Simulation summary

| Crystal | System | Theory | Remark | Isotropic ²⁹Si hyperfine coupling a [MHz] | Axial ²⁹Si hyperfine coupling b (A∥ = a + 2b) [MHz] |
|---|---|---|---|---|---|
| Si | Zn–Zn complex (Zn(Si)–Zn(Si)), charge +1, spin 1/2, about C2h symmetry, nucleus: Si with 4 Si at 2.35 to 2.36 Å, 3.79 Å from the atom with the most spin, mean of 4 alike | PBEsol on HSE06 geometries | probably depends on the cell's size; sensitive to the k-mesh; the isotropic part lacks core polarization | -3.69 | -2.46 |